Calculated properties

Q: What does r2SCAN molecular dynamics give for one impact of a neutral 25 eV He atom on clean monoclinic HfO₂(-111) surface (incident along the normal, on a line that passes 0.80 Å from O 1.2 Å below the top and 1.59 Å from Hf 1.2 Å below the top, slab at 0 K, depths below the host's highest atom, negative above it) (remark: the total energy wasn't well conserved; one trajectory, not a mean)?
A: The potential energy change at 13.1 fs is 4.00 eV, the potential energy change at 15.2 fs is 3.26 eV, the potential energy change at 26 fs is 16.11 eV, the potential energy change at 41.7 fs is 10.77 eV, the potential energy change at 85.3 fs is 14.14 eV and the potential energy change at 179.6 fs is 12.64 eV.

Q: What does HISS give for interstitial H in amorphous In-W oxide (In:W = 14:1) (mean over samples) (remark: a learned potential made the glass; the activation energy is too high, to judge by measurements on In-Ga-Zn oxides)?
A: The long-range Em from the lowest-energy site in the +1 charge state is 1.42 eV.

Task: estimate the rev-vdW-DF2 result for an ordered monolayer of the amine C8H19N (R-NH2 → RNH2*, R = octyl) on bare (111)-oriented rhodium surface (4.6 molecules per nm², 2 per cell).
Answer: number of gauche torsions along the tails, Ng 0 per cell, number of adsorbate–surface bonds averaged over the molecules 1 per molecule and average N(molecule)–Rh(surface) bond distance 2.17 Å

Task: estimate the r2SCAN result for a Ga atom (bonded to 4 O; 2.29 Å from the defect) at interstitial H (charge -1; as H on metal; nearest metals In at 1.8 Å, Ga at 1.9 Å, Ga at 2.3 Å, In at 2.6 Å and Ga at 3.7 Å) in amorphous In-Ga-Zn oxide (In:Ga:Zn = 3:2:1) (remark: such values missed their lab check; a learned potential made the glass; usually not the lowest form at this charge; includes a lasting rearrangement of the glass).
Answer: ⁷¹Ga QCC (C_Q) 18.6 MHz and asymmetry ηQ of the quadrupole coupling tensor 0.40

Task: estimate the ωB97M-V/C-PCM//B3LYP-D4 result for the aqueous-phase scission of the Si-C linkage by OH⁻ in the Si(OH)₃-CH₃ cluster representing an organosilicate low-κ dielectric (1 further explicit water, etchant at 1 mol/L, associative path) (remark: this method missed its lab check; B3LYP-D4 and ωB97M-V disagree, so the saddle may be misplaced; with so few waters the barrier may be far off).
Answer: overall free-energy barrier ΔG‡ (25 °C, largest climb from the reactants or any earlier minimum) 106.6 kJ mol⁻¹ and log10(k_Eyring/s⁻¹) per bond at 25 °C with 1 mol/L etchant -5.9

Task: estimate the r2SCAN result for cubic SrTiO3 (Pm-3m) with Ce on 12.5% of the Ti sites (2.1×10²¹ cm⁻³) (periodic array of neutral dopants, at the undoped r2SCAN lattice, site symmetry m-3m) (remark: not checked against measurements; forms that distort the whole host were lower).
Answer: mean nearest-neighbour distance of cerium 2.085 Å, Ce off-center displacement 0.00 Å and mean nearest-neighbour distance at the substitution site in the pristine host 1.953 Å

Task: estimate the HSE06 result for the magnesium–boron complex (Mg_Si–B_C) in 4H-SiC (in its lowest form at each charge) (remark: the pair may not be bound; not checked against measurements).
Answer: transition level ε(2-/3-) measured from the VBM 3.03 eV, pressure coefficient of ε(-2/-3) − EV 5 meV/GPa and ∂(E_CBM − ε(-2/-3))/∂P -2 meV/GPa

Q: What does PBEsol give for the band of the antisymmetric C-H stretch of CH2 bonded to C and O (mixed with the antisymmetric C-H stretch of CH3 bonded to C; one mode per cell) at the reacting site after the step O-H* + SiMe3(OEt) → O-SiMe2(OEt)* + CH4 on amorphous SiO₂ surface model (OH coverage = 4.1 nm⁻²) (1.5 nm² cell) (remark: not checked against measurements; one small patch, and a learned potential made the glass; the product may have lower forms; rough, from few k-points)?
A: The per-cell infrared absorption intensity summed over x and y in the surface plane is 0.5 km/mol.

Task: estimate the optB88-vdW//rev-vdW-DF2 result for the reaction Al(Cp)* → Al* + (Cp)* on Al/Cu-terminated θ-CuAl2(101) (remark: the same calculation in rev-vdW-DF2 missed its lab check).
Answer: forward barrier Ea,fwd, referenced to the adsorbed reactant 0.50 eV and apparent activation barrier, referenced to the gas-phase reactant -1.07 eV

Q: What does LAK with a full core hole on r2SCAN geometries give for an O atom (neighbours Ga at 1.86 Å (which has 4 O), Ga at 1.89 Å (4 O), Ga at 1.98 Å (4 O); 1.81 Å from the defect) at an O vacancy (charge +2; the missing O was bonded to 3 Ga; nearest metals Ga at 1.8 Å, Ga at 2.4 Å, Ga at 2.6 Å, Ga at 2.9 Å and Ga at 3.3 Å) in amorphous Ga-Zn-O with Ga:Zn = 5:1 (1 eV broadening, energy scale calibrated to ZnO's measured peak) (remark: such values missed their lab check; a learned potential made the glass; includes a lasting rearrangement of the glass)?
A: The O K-edge absorption onset at a cross section of 0.25 Mb is 532.73 eV, the center of mass of the O K-edge XAS spectrum between 528 and 548 eV is 538.64 eV, the O K-edge NEXAFS peak position (1st of 2) is 533.9 eV and the absorption peak position E_peak at the O K edge (peak 2 of 2) is 544.6 eV.

Q: What does r2SCAN give for a Ga atom (neighbours O at 1.81, 1.82, 1.89 and 1.93 Å; nearest metal Ga at 2.79 Å; 2.06 Å from the defect) at an O vacancy (charge +2; the missing O was bonded to 3 Ga; nearest metals Ga at 1.7 Å, Ga at 2.1 Å, Ga at 2.2 Å, Ga at 2.5 Å and Ga at 3.3 Å) in amorphous In-Ga-O with In:Ga = 1:5 (remark: such values missed their lab check; a learned potential made the glass)?
A: The ⁷¹Ga QCC (C_Q) is 24.6 MHz and the asymmetry ηQ of the quadrupole coupling tensor is 0.83.

Q: What does HSE06 give for Zn on Sn's site in rutile SnO2 (P42/mnm) (charge -1, spin 1/2, about Cs symmetry, nucleus: Sn with 6 O at 2.00 to 2.13 Å, 2.13 Å from the atom with the most spin) (remark: the isotropic part lacks core polarization)?
A: The smallest-magnitude ¹¹⁹Sn A-tensor principal component is 137 MHz, the intermediate-magnitude principal value of the ¹¹⁹Sn hyperfine tensor is 140 MHz and the largest-magnitude principal value of the ¹¹⁹Sn hyperfine tensor is 155 MHz.

Q: What does transition-state theory on r2SCAN+rVV10 give for the reaction Hf-O + NH3 → Hf-NH2 + H-O of one molecule with one Hf-O bond in amorphous Hf2Si2O5N2 (at one 2.02 Å bond picked for a low transition state, with the attacked Hf bonded to 6 O, and the leaving O to 2 Hf at an angle of 104° to the bond) (remark: not checked against measurements; a learned potential made the glass; other bonds change too; the search is unsure in glasses with a metal; includes the molecule's move from another atom, where it may react more easily; rough, as the saddle's unstable mode wasn't resolved; no tunnelling or back reaction)?
A: The log10 of the rate constant in s⁻¹ from the pre-reaction complex at 400 °C is 11.0 and the log10 of the rate constant in s⁻¹ from the pre-reaction complex at 900 °C is 11.9.

Task: estimate the DD-PBE0 on HSE06 geometries result for Ga on Al's site next to Mg on Al's site in theta-Al2O3 (C2/m) (charge +1, spin 1, on the Al site with 4 O at a mean 1.77 Å and the Al site with 6 O at a mean 1.93 Å, about C1 symmetry, nucleus: Al with 4 O at 1.73 to 1.83 Å, 1.83 Å from the atom with the most spin) (remark: the isotropic part lacks core polarization).
Answer: ²⁷Al Fermi contact coupling A_iso -11.8 MHz and ²⁷Al anisotropic hyperfine constant b (A∥ = a + 2b) 0.67 MHz

Task: estimate the r2SCAN+rVV10 result for one B atom on free-standing monolayer 1H-WSe₂ lacking two Se atoms, one from each face and as near each other as possible (remark: bonds of the sheet break open; only between two bound sites, not for getting free; leaving the opening costs more).
Answer: zero-point-energy correction to the through-sheet barrier measured from the adsorption minimum -0.01 eV

Task: estimate the r2SCAN molecular dynamics result for the recoil ejection of SiF3 from the surface of H-passivated Si(100)-2×1 (one H on every dimer atom) after an uptake of 5.1 HF/nm² (kick along the outward normal to the group SiF3 as a whole, which has 1 Si-Si bond to the surface and whose Si lies 1.48 Å below the highest atom, 1.18 nm² cell at 0 K, one trajectory after a recoil of 5.412 eV).
Answer: pull-back force on SiF₃ at 298.3 fs 0.00 eV/Å and pull-back force on SiF₃ at 430.3 fs -0.10 eV/Å

Task: estimate the rev-vdW-DF2 result for Ru(CO)₄ adsorbed on an aluminum-terminated RuAl(100) slab precovered with 13.0 hydrogen atoms per nm² (1.07 nm² cell) (remark: the layer rearranges into a higher form than its reference, and a lower one may exist; it may split as it lands).
Answer: q_Bader(ads) -2.24 e, change in surface work function after adsorption 0.30 eV and harmonic ν_max of the adsorbate 2048 cm⁻¹

Task: estimate the HSE06 on r2SCAN geometries result for an O atom (bonded to 2 Ga and 2 Zn; 3.74 Å from the defect) at an O vacancy with one H 4.0 Å away (charge -1; as H on metal; the missing O was bonded to 1 Ga and 2 Zn; the metals nearest to the vacant site are Zn at 1.4 Å, Zn at 1.7 Å, Ga at 2.1 Å, Ga at 3.1 Å and Zn at 3.2 Å) in amorphous Ga-Zn-O with Ga:Zn = 1:2 (remark: such values missed their lab check; a learned potential made the glass; metals trap two of the electrons, and in HSE06 such forms are almost never as stable as charge +1).
Answer: ¹⁷O quadrupolar coupling constant C_Q -3.99 MHz

Q: What does r2SCAN ΔSCF on r2SCAN+rVV10 geometries give for a C atom (bonded to 2 H, C and Al; one of 2 alike) of intact adsorbed AlEt3 on bare TiO₂ anatase (101) surface (coverage 0.86 per nm²) (remark: its lab check passed, but had no case like this; at best metastable, as a reacted form is lower)?
A: The BE(C 1s) relative to E_vac of the surface prior to adsorption (single-line experimental calibration) is 288.12 eV.

Task: estimate the HSE06-D3(BJ)//r2SCAN+rVV10 result for the reaction As4(g) → As4* (adsorption of a growth species) on pristine (110) facet of InP (1.47 nm² cell) (remark: its k-points omit Γ, so the gap may be too wide).
Answer: calculated gap of the thin slab with its surface states before adsorption 2.38 eV, highest occupied level of the slab before adsorption, relative to vacuum -5.83 eV, lowest unoccupied level of the slab before adsorption, relative to vacuum -3.46 eV, calculated slab energy gap incl. surface states, molecule adsorbed 2.29 eV, E_HOMO (vs. vacuum) of the slab with the adsorbed molecule -5.47 eV and lowest unoccupied level of the slab with the molecule adsorbed, relative to vacuum -3.18 eV

Q: What does r2SCAN+rVV10 give for the SnSSe/ZrS₂ heterobilayer (SnSSe on top, ordered Se-Sn-S from the bottom) under interlayer sliding from AbC AcB to AbC BaC stacking (sites lettered from the bottom, anions in capitals, strained to a common lattice) (remark: not checked against measurements)?
A: The in-plane lattice constant is 3.706 Å, the in-plane biaxial strain of the ZrS₂ layer is 0.79 %, the biaxial strain, SnSSe layer with Se-Sn-S ordering from the bottom is -0.81 %, the magnitude of the vacuum-level difference across a freestanding SnSSe layer on this lattice is 0.303 V, the change in the electrostatic potential rise from the vacuum below to the vacuum above is -49.3 mV and the magnitude of ΔP_2D/2 on switching (out-of-plane dipole per unit area) is 0.218 pC/m.

Q: What does r2SCAN+rVV10 give for the reaction Si-O + HCl → Si-Cl + H-O of one molecule with one Si-O bond in amorphous HfSiO4 (at one 1.65 Å bond picked as typical, with the attacked Si bonded to 4 O, and the leaving O to 1 Si and 2 Hf at angles of 95° and 127° to the bond, in the product) (remark: a learned potential made the glass; other bonds change too; the molecule splits at another bond first)?
A: The distance between the attacked Si and the leaving O is 3.04 Å, the distance from the molecule-derived Cl to the attacked Si site is 2.12 Å, the Cl(molecule)–H(transferred) distance is 2.28 Å and the O···H distance (leaving atom to transferred atom) is 0.98 Å.

Task: estimate the LAK on r2SCAN geometries result for an In atom (bonded to 5 O at 2.07 to 2.22 Å) in amorphous In-Ga-Zn-O (In:Ga:Zn = 10:1:1) (defect-free, quenched sample 5) (remark: such values missed their lab check, which had only other elements; a learned potential made the glass).
Answer: ¹¹⁵In quadrupolar coupling constant C_Q 169 MHz

Q: What does transition-state theory on rev-vdW-DF2//r2SCAN+rVV10 give for the etch step (*Ge)SiF3 + HF(g) + H2O(g) → *GeH + H2O(g) + SiF4(g) (HF breaking the last Si-Ge back bond, with H2O as the proton's relay; once the site has reacted with 2 HF) on H-terminated Si₀.₅Ge₀.₅(100)-(2×1) surface with one H per dimer atom (at a site where one Si atom starts bonded to F at 1.58, F at 1.59, F at 1.59, Ge at 2.37 Å, 1.22 nm² cell) (remark: r2SCAN+rVV10 missed its lab check on barriers; a lower path may exist; one random arrangement of the alloy)?
A: The log10 of the first-order rate constant in s⁻¹ for reaction of the adsorbed reactant at 25 °C is -6.9, the log10 of the first-order rate constant in s⁻¹ for reaction of the adsorbed reactant at 250 °C is 0.6 and the log10 of the first-order rate constant in s⁻¹ for reaction of the adsorbed reactant at 600 °C is 4.5.

Task: estimate the LDA on r2SCAN+rVV10 geometries result for a shorted capacitor of polar (Pca21) Hf0.5Zr0.5O2 (001) between Si-ended CoSi2(001) electrodes (8 cation planes thick, ordered alloy, fluorite-type CoSi2 strained to fit the film, abrupt single-domain model, polarization counted from cubic fluorite, with 1/2 O removed and 1/2 F added for each outermost cation at its top interface, at the bottom electrode) (remark: the same calculation in r2SCAN+rVV10 missed its lab check; the electrode is strained by up to 5.1%; includes any change in the interface's bonding).
Answer: change in electron Schottky barrier height on polarization reversal (P away from minus toward the electrode) 0.06 eV

Q: What does r2SCAN give for a Ga atom (with a share of the trapped electrons; neighbours O at 1.84, 1.92 and 1.95 Å; nearest metal In at 2.67 Å; 3.8 Å from the defect) at interstitial H (charge -1; as a hydroxyl; nearest metals In at 2.5 Å, In at 2.5 Å, Zn at 2.9 Å, In at 2.9 Å and Zn at 3.0 Å) in amorphous In-Ga-Zn oxide (In:Ga:Zn = 2:1:3) (remark: such values missed their lab check; a learned potential made the glass; metals trap two of the electrons, and in HSE06 such forms are almost never as stable as charge +1; includes a lasting rearrangement of the glass; the sign means little, as η is near 1)?
A: The ⁷¹Ga QCC (C_Q) is -14.4 MHz and the asymmetry ηQ of the quadrupole coupling tensor is 0.99.

Task: estimate the r2SCAN+rVV10 result for bare Ir(111) following oxygen adsorption, 1.3 × 10¹⁴ cm⁻² O added (0.76 nm² cell) (remark: from a provisional projection).
Answer: mean oxygen–iridium ICOHP for added oxygen bound to 3 iridium atoms in a face-centered cubic hollow site -3.31 eV and average ICOBI(O–Ir) (added O at fcc site, bound to 3 Ir) 0.45

Task: estimate the r2SCAN result for a Ga atom (bonded to 4 O; 3.42 Å from the defect) at an O vacancy (charge +2; the missing O was bonded to 1 In and 3 Zn; nearest metals Zn at 2.0 Å, Zn at 2.5 Å, In at 2.5 Å, Zn at 2.9 Å and Zn at 3.2 Å) in amorphous InGaZnO4 of low density (4.75 g/cm³) (remark: not checked against measurements; a learned potential made the glass; without the cell's charged background, about 0.2 eV higher per unit of positive charge; with the core hole its sign may differ).
Answer: initial-state Ga 1s core-level shift (CLS) from the mean Ga binding energy in the defect-free film 0.31 eV and initial-state ΔBE(Ga 1s) vs. the same atom without the defect 0.05 eV

Q: What does r2SCAN+rVV10 on rescaled rev-vdW-DF2 geometries give for inward fluorine diffusion at TaSi₂(10-12) (Si-terminated) (the most weakly bound atom of an adsorbed layer of 9.8 F atoms/nm² (10 per cell), with the others left on the surface, from its most stable site up to 2.15 Å deep to that 2.15 to 4.3 Å deep) (remark: not checked against measurements; the layer reconstructs the surface, and other reconstructions may be lower; metastable, as a structure with a displaced host atom lies over 1 eV lower; the saddle leads to a state with a displaced host atom; not the effective barrier, as the route passes a lower minimum that would trap the atom)?
A: The transition-state energy relative to the initial state, excluding zero-point energy is 1.08 eV.

Task: estimate the r2SCAN result for sodium on the iridium site in IrO₂ (P4₂/mnm, No. 136).
Answer: QTAIM atomic charge q(Na) 0.86 e, magnetic moment on the Na atom 0 μB, relaxation volume 3.0 Å3 and shortest sodium-oxygen distance 2.08 Å

Q: What does harmonic transition-state theory on r2SCAN+rVV10//rev-vdW-DF2 give for the reaction Co(EtCp)2* + H* → Co(EtCp)* + EtCpH* on Co(0001) (EtCpH: 1-ethylcyclopentadiene) (remark: the same calculation in rev-vdW-DF2 missed its lab check on barriers; its magnetic state may differ from rev-vdW-DF2's; the path may rise further; an H atom lies under the surface at this top, so a lower path may exist; only an estimate, as no saddle converged)?
A: The log₁₀(k1/s⁻¹), forward step, per site with θ = 1 for each adsorbed reactant, T = 200 °C is -2.5, the log₁₀(k1/s⁻¹), forward step, per site with θ = 1 for each adsorbed reactant, T = 300 °C is 0.1, the log₁₀(k1/s⁻¹), forward step, per site with θ = 1 for each adsorbed reactant, T = 400 °C is 1.9 and the log10 of the reverse rate constant in s⁻¹ at 300 °C, per site at unit coverages is -7.0.

Q: What does RPBE//rev-vdW-DF2 give for Zr(CH₃O)(CH₃) adsorbed at the Si-terminated ZrSi₂(021) surface, indexed with c < a < b (remark: the same calculation in rev-vdW-DF2 missed its lab check)?
A: The formation energy w.r.t. Zr(s) + CH₄(g) + H₂O(g) + H₂(g) is -0.06 eV.